Simulation summary

Formula	Space group	Theory	Result
AgCuHgSiSe₄	I4̄	DFT-HSE06	calculated band gap Eg 0.89 eV
NaPtCu	Imma	r2SCAN+rVV10	average volume per atom 16.0 Å^3/atom